Computed values

Compound  Symmetry  System  Theory  Remark  Result  measured
TbRu₂B₂  I4/mmm, #139  -  HSE  -  lowest optical phonon at the zone centre (negative if imaginary) 91.18 cm⁻¹  -
BaCa5Sr2Ta4O18  P-6  -  HSE  -  computed band gap 6.0 eV  -
Sn<sub>2</sub>As<sub>2</sub>Te<sub>5</sub>  P-3m1, trigonal  +1% biaxial strain in the (0001) plane  r2SCAN+rVV10  without LO-TO splitting  highest zone-center phonon frequency 176 cm-1  -
AcAgOSe  P4/nmm, tetragonal  +1.5% biaxial strain in the (110) plane  GGA-PBEsol  doubtful  mean electronic relative permittivity 7.513; long-wavelength refractive index (mean over directions) 2.741  -
Hf<sub>2</sub>TiCN<sub>2</sub>  I4/mmm, tetragonal  -  LDA  doubtful: it includes the strain energy of another functional's geometry  formation energy -1.8 eV/atom  -
TaMoS3Te  P3m1  +1% biaxial strain in the (0001) plane  rVV10  doubtful: two programs disagree under rVV10  density of states within about 0.2 eV of the Fermi level 0.513 states/eV per atom  -
Ta<sub>2</sub>TiCo<sub>9</sub>  P-3m1, trigonal  -  r2SCAN+SOC  -  volume 11 Å³/atom  -
NbP<sub>2</sub> (niobium diphosphide)  C2/m, monoclinic  +3.6% uniaxial strain along [010]  r²SCAN  -  lattice constant a 8.855 Å; lattice constant b 3.414 Å; lattice constant c 7.497 Å; density 5.212 g/cm³; mean distance to the nearest neighbour 2.466 Å; shortest distance from P to its first shell of neighbours 2.192 Å  unstrained NbP2 (C2/m): density 5.392 g/cm³ (X-ray)